Crystal & Case & Theory & Remark & H-O distance at the transition state (a bond that the reaction forms) [Å] & C-O distance at the transition state (a bond that the reaction forms) [Å] & O-H distance at the transition state (a bond that the reaction breaks) [Å] & Lower bound on the transition state's imaginary frequency [cm-1] & Zero-point correction to the transition-state energy (relative to the separated reactants) [eV] \\
\hline
OH-terminated amorphous SiO$_{2}$ (4.1 OH nm⁻²) & reaction O-H* + acetone → O-(acetone·H)*, 1.45 nm² cell & r2SCAN+rVV10 & one patch of a glass that a learned potential made; the slab has a lower form & 1.07 & 2.08 & 1.42 & 677 & -0.05 \\